polar orthorhombic HfO2 (Pca2₁) with N on 3.12% of anion sites, charge-compensated by vacancies on 1.56% of O sites ((001) film at 0% biaxial strain, Hf32O61N2 cell, uniform polarization reversal with the polar and spacer layers swapping roles) was studied in r²SCAN+rVV10, where its volume per cation site (at the transition state) equals 33.25 Å³ and its theoretical band gap (at the transition state) equals 4.0 eV.